We ran hybrid DFT (HSE06) on substitutional Au in In (I4/mmm, tetragonal) (1 in 32) and found that its substitution energy is 0.0 eV.

We ran optB88-vdW on Sn-site Ga (site 2 of 2) in MgSn4Se5 (C2/m, monoclinic) (1 in 12) (remark: doubtful: it includes the strain energy of another functional's geometry) and found that its substitution energy is 0.3 eV.

When N-site C in Ga4NP2As (Pm, monoclinic) (1 in 4) is calculated with DFT (r2SCAN), the substitution energy is 1.6 eV.

We ran DFT (r2SCAN) on Te-site As in Cs2PdSeTe (Cm, monoclinic) (1 in 7) and found that its substitution energy is 1.3 eV.

We ran hybrid DFT (HSE06) on Se-site S in Ti3Se (P1, triclinic) (1 in 8) and found that its substitution energy is -0.7 eV.

When Zn-site Ca in InGaZnO4 (R3m, rhombohedral) (1 in 4) is calculated with DFT-PBEsol, the substitution energy is -2.8 eV.

When Hf-site Ti in HfZrSn (P31m, trigonal) (1 in 9) is calculated with hybrid DFT (HSE06), the substitution energy is 0.0 eV.

We ran DFT (r2SCAN) on Ta-site Sb in TaMoS4 (R3m, rhombohedral) (1 in 4) (remark: doubtful: it includes the strain energy of another functional's geometry) and found that its substitution energy is 5.2 eV.

When Al-site Sn in LaAg3Al (I4mm, tetragonal) (1 in 5) is calculated with DFT-PBEsol, the substitution energy is -0.3 eV.

When Hf-site Ti (6-fold site) in Hf3Co4Ge4 (C2/m, monoclinic) (1 in 9) is calculated with r2SCAN+SOC (remark: doubtful: it includes the strain energy of another functional's geometry), the substitution energy is 0.4 eV.

We ran SevenNet-l3i5 (machine-learned potential) on Ni-site Co in Zr2Ni2Ag (P4/mbm, tetragonal) (1 in 12) and found that its substitution energy is 0.3 eV.

We ran hybrid DFT (HSE06) on Zn-site Ga (site 4 of 4) in HgZnSe2 (P3m1, trigonal) (1 in 12) (remark: doubtful: it includes the strain energy of another functional's geometry) and found that its substitution energy is 1.3 eV.

We ran DFT (LDA) on S-site As in RbAuZnS2 (C2/m, monoclinic) (1 in 12) (remark: doubtful: it includes the strain energy of another functional's geometry) and found that its substitution energy is 2.3 eV.

We ran DFT (r2SCAN) on Ru substituting for Rh (site 2 of 3) in Sr2Rh4InAs3 (C222) (1 in 12) and found that its substitution energy is 0.3 eV.

We ran DFT-PBEsol on Ga-site Hg (5-fold site) in SrAu2Ga2 (Cmme, orthorhombic) (1 in 12) and found that its substitution energy is 0.6 eV.

When Si substituting for Ga (10-fold site) in Mg6Ga5N (R-3c) (1 in 10) is calculated with DFT-PBEsol, the substitution energy is 0.6 eV.